{"compound": "W9Os2C7", "space_group": "R-3m", "method": "DFT-r2SCAN", "calculated density [g/cm3]": 17.07, "energy of cohesion [eV per atom]": 7.91, "N(EF) [per eV per atom]": 0.345}
{"compound": "TlAg3O3", "space_group": "P-62m", "method": "DFT-r2SCAN", "calculated density [g/cm3]": 8.14, "signed distance to the hull of all other phases (positive above) [meV per atom]": 187, "energy of cohesion [eV per atom]": 2.94, "N(EF) [per eV per atom]": 0.31}
{"compound": "K2OsBr6", "space_group": "I4/mmm", "method": "DFT-r2SCAN", "calculated density [g/cm3]": 4.43, "signed distance to the hull of all other phases (positive above) [meV per atom]": -41, "energy of cohesion [eV per atom]": 3.04}
{"compound": "KAs2Te", "space_group": "Pnma", "method": "r2SCAN+rVV10", "calculated density [g/cm3]": 4.01, "energy of cohesion [eV per atom]": 2.89}
{"compound": "K3BeH5", "space_group": "I4/mcm", "method": "r2SCAN+rVV10", "calculated density [g/cm3]": 1.57, "signed distance to the hull of all other phases (positive above) [meV per atom]": 5, "energy of cohesion [eV per atom]": 2.41}
{"compound": "ordered K0.5Li0.5F", "space_group": "C2/c", "method": "DFT-r2SCAN", "calculated density [g/cm3]": 2.47, "signed distance to the hull of all other phases (positive above) [meV per atom]": 33, "energy of cohesion [eV per atom]": 4.06}
{"compound": "alpha-VO(SO4)", "space_group": "P4/n", "expt.": "density = 3.36 g/cm³ (α, powder, X-ray density)", "method": "r2SCAN+U+rVV10", "calculated density [g/cm3]": 3.52}
{"compound": "Sr2TaO3(BO3)", "space_group": "P21", "method": "DFT-r2SCAN", "calculated density [g/cm3]": 5.71, "signed distance to the hull of all other phases (positive above) [meV per atom]": 7, "energy of cohesion [eV per atom]": 6.67}
{"compound": "NiPtAl2", "space_group": "Fm-3m", "method": "DFT-PBE", "calculated density [g/cm3]": 9.46, "signed distance to the hull of all other phases (positive above) [meV per atom]": 36, "energy of cohesion [eV per atom]": 5.10, "N(EF) [per eV per atom]": 0.39}
{"compound": "Ca2AuBi", "space_group": "Amm2", "method": "r2SCAN+rVV10", "calculated density [g/cm3]": 7.14, "signed distance to the hull of all other phases (positive above) [meV per atom]": 96, "energy of cohesion [eV per atom]": 3.56, "N(EF) [per eV per atom]": 0.45}
{"compound": "CsRbAu2", "space_group": "Fm-3m", "method": "DFT-r2SCAN", "calculated density [g/cm3]": 6.89, "signed distance to the hull of all other phases (positive above) [meV per atom]": 24, "energy of cohesion [eV per atom]": 2.39}
{"compound": "CaTaN2", "space_group": "R-3m", "method": "DFT-r2SCAN", "calculated density [g/cm3]": 8.61, "signed distance to the hull of all other phases (positive above) [meV per atom]": 14, "N(EF) [per eV per atom]": 0.31}
{"compound": "MoRuB", "space_group": "P-62m", "method": "DFT-r2SCAN", "calculated density [g/cm3]": 9.88, "signed distance to the hull of all other phases (positive above) [meV per atom]": 165, "energy of cohesion [eV per atom]": 6.22, "N(EF) [per eV per atom]": 0.70}
{"compound": "Li3GaB2O6", "space_group": "I-42d", "method": "DFT-r2SCAN", "calculated density [g/cm3]": 3.46, "signed distance to the hull of all other phases (positive above) [meV per atom]": 57, "energy of cohesion [eV per atom]": 5.47}
{"compound": "KAg2TaS4", "space_group": "I-42m", "method": "r2SCAN+rVV10", "calculated density [g/cm3]": 4.82, "signed distance to the hull of all other phases (positive above) [meV per atom]": 28, "energy of cohesion [eV per atom]": 4.33}
{"compound": "TlCu2S2", "space_group": "I4/mmm", "method": "DFT-r2SCAN", "calculated density [g/cm3]": 6.82, "signed distance to the hull of all other phases (positive above) [meV per atom]": -10, "energy of cohesion [eV per atom]": 3.50, "N(EF) [per eV per atom]": 0.51}